First-principles data

formula  space group  functional  result
CrLuO₄  I4₁22, no. 98  r2SCAN+U  avg. Bader vol. (Lu) 11.4 Å³; avg. Bader vol. (Cr) 7.5 Å³; avg. Bader vol. (O) 14.2 Å³
AuGa₂LiTe₄  I4̄, no. 82  r2SCAN+rVV10  electron effective mass in the ab plane 0.12 mₑ; electron effective mass me* along the c direction 0.14 mₑ